* BaMgAg2In2 (P-3m1, no. 164): optB86b-vdW DOS near E_F (about ±0.2 eV) 0.529 states/eV per atom
* Nb2MoCu (P4/mmm, no. 123): SCAN calculated electronic band gap 0.00 eV
* Sr2CaFe3Si6 (C2/m, no. 12): PBEsol formation energy from the elements -0.46 eV/atom
* Ta2Sn2S7Se (P3m1, no. 156), uniaxially strained by +1.5% along [11-20], zero transverse strain: HSE06+D3(BJ) calculated electronic band gap 0.00 eV